Calculated properties

HSE06 (relaxed in HSE06) gives interstitial H in non-crystalline Sn-Zn oxide of metal ratio Sn:Zn = 1:1 (155-atom sample no. 5, Fermi level at the conduction band minimum, against ½H2) (remark: a learned potential made the glass; not checked against measurements) a defect formation energy at the lowest-energy site, q = +1 of -1.09 eV and a minimum formation energy across sites in the -1 charge state, excluding non-hydride configurations at -1 of 0.74 eV.